Formula, Case, Functional, Ground-state q_Bader(Ru) [e], "Bader atomic charge q(Ru) in the core-hole final state, hole charge counted [e]", "Number of electrons gained by the adsorbate on core-hole formation from Bader analysis, which overestimates the charge transfer"
"Ru(0001), with a quarter layer of O in hcp hollows (2×2)", "Ru atom (bonded to 7 C, and to 3 Ru of the surface) of intact adsorbed tricarbonyl(1,3-cyclohexadiene)ruthenium, coverage 0.99 per nm²", r²SCAN on r²SCAN+rVV10 geometries, 0.70, 0.29, 0.94